{"compound": "TiSi2", "space_group": "Fddd", "system": "free-standing 0.5 nm thick (111) film, with a the shortest axis and c the longest, 8 atomic layers, both faces Si-terminated and cut 0.28 Å above the next Si layer, 300 K, current along [1-10]", "method": "PBEsol on rescaled r2SCAN geometries", "remark": "not checked against measurements; partly reconstructed from the ideal cut", "ballistic conductance per unit width at E − EF = -0.2 eV [G₀/nm]": 2.30, "ballistic conductance per unit width at E − EF = -0.1 eV [G₀/nm]": 2.45, "ballistic conductance per unit width at E − EF = +0.1 eV [G₀/nm]": 1.74, "ballistic conductance per unit width at E − EF = +0.2 eV [G₀/nm]": 1.46}
{"compound": "low-density amorphous structure of InGaZnO4 at 5.24 grams per cubic centimetre", "system": "O atom (bonded to 1 In, 1 Ga and 1 Zn; 2.54 Å from the defect) at interstitial H (charge -1; as a hydroxyl; nearest metals Ga at 2.5 Å, In at 2.6 Å, In at 2.8 Å, In at 2.8 Å and In at 3.1 Å)", "method": "HSE06 on r2SCAN geometries", "remark": "such values missed their lab check; a learned potential made the glass; metals trap two of the electrons, and in HSE06 such forms are almost never as stable as charge +1", "electric quadrupole coupling constant C_Q of the O-17 nucleus [MHz]": 4.52}